Calculated properties

GGA-PBE gives Cd2F8NiZn (space group Immm) a maximum site-projected spin moment of 1.707 μB.